* HfSnO4 [P-421m], (100) surface, 7.3 Å film: GGA-PBEsol (remark: doubtful: it includes the strain energy of another functional's geometry) surface formation energy 1.4 J m⁻²
* (11-20) In4AlP5 surface [R3m, rhombohedral], 8.3 Å slab: PET-OMat-S (machine-learned potential) surface formation energy 0.6 J m⁻²
* (010) MgSiSb2 surface [Pna2_1, orthorhombic], 4.5 Å slab: MACE-MPA-0+D3(BJ) (machine-learned potential) surface formation energy 0.6 J m⁻²
* NbWSi4 [Cmmm], (100) surface, 6.9 Å film: r²SCAN surface formation energy 2.3 J m⁻²
* Pd (palladium), (001) face, 9.7 Å slab: rVV10 (remark: doubtful: it includes the strain energy of another functional's geometry) surface formation energy 1.7 J m⁻² [experimental value: Pd (fcc, Fm-3m): mean surface energy = 2.1 J/m²]
* (0001) TaGeSi surface [P3_212, trigonal], 8.9 Å slab: GGA-PBEsol surface formation energy 2.3 J m⁻²
* Cu2O [Pn-3m], (111) surface, 9.8 Å film: GGA-PBEsol surface formation energy 0.9 J m⁻²
* AlN (aluminium nitride), (10-10) face, 5.4 Å slab: PBEsol+D3(BJ) (remark: doubtful: it includes the strain energy of another functional's geometry) surface formation energy 2.6 J m⁻²
* (100) RuAl2 surface [I4/mmm, tetragonal], 6.3 Å slab: MACE-MPA-0+D3(BJ) (machine-learned potential) surface formation energy 2.7 J m⁻²
* Nb (columbium), (110) face, 14.0 Å slab: GGA-PBE surface formation energy 2.1 J m⁻² [experimental value: Nb (Im-3m): mean surface energy = 2.1 J/m² (high temperature, near melting point)]
* (001) NaBiO2 surface [P2_1/m, monoclinic], 6.5 Å slab: GGA-PBE (remark: doubtful: the cells may differ in a second way, such as a distortion that only some of them made, so their differences needn't come from the stated change) surface formation energy -0.2 J m⁻²
* (100) δ-dinickel silicide surface, 9.8 Å slab: revPBE (remark: doubtful: it includes the strain energy of another functional's geometry) surface formation energy 1.8 J m⁻²
* epsilon-FeSi [P213], (001) surface, 8.8 Å film: GGA-PBE (remark: doubtful: it includes the strain energy of another functional's geometry) surface formation energy 2.4 J m⁻²
* Sr4CuCoN4 [C2/m], (100) surface, 12.4 Å film: GGA-PBEsol surface formation energy 0.7 J m⁻²
* Mn2Fe3 [Fmmm], (010) surface, 7.8 Å film: MEAM (force field) surface formation energy 2.0 J m⁻²
* Al4PAs2Sb [P3m1], (11-20) surface, 10.2 Å film: GGA-PBE surface formation energy 0.5 J m⁻²
* (100) HfTiN2 surface [P4/nmm, tetragonal], 6.3 Å slab: rev-vdW-DF2 (remark: doubtful: it includes the strain energy of another functional's geometry) surface formation energy 3.1 J m⁻²
* (11-20) ZrTaN2 surface [P-6m2, hexagonal], 4.6 Å slab: GGA-PBE surface formation energy 2.3 J m⁻²
* (11-20) GaAl3N4 surface [R-3m, rhombohedral], 5.8 Å slab: SevenNet-0 (machine-learned potential) surface formation energy 2.7 J m⁻²
* (10-11) AgAl surface [R-3m, rhombohedral], 10.2 Å slab: GGA-PBEsol (remark: doubtful: it includes the strain energy of another functional's geometry) surface formation energy 1.0 J m⁻²
* (100) Si3CGe2 surface [I-4m2, tetragonal], 3.6 Å slab: GGA-PBEsol surface formation energy 0.9 J m⁻²
* (0001) beta-trisilicon tetranitride surface, 5.8 Å slab: PET-OMAD-S+D3(BJ) (machine-learned potential) surface formation energy 3.1 J m⁻² [experimental value: Si3N4 (phase not stated): mean surface energy = 1.8 J/m² (clean powder)]
* (10-10) PbSnS2 surface [R-3m, rhombohedral], 5.9 Å slab: LDA (remark: doubtful: it includes the strain energy of another functional's geometry) surface formation energy 0.5 J m⁻²
* (001) Ag4WO4 surface [I4/mmm, tetragonal], 7.3 Å slab: PET-OMat-S (machine-learned potential) surface formation energy 0.3 J m⁻²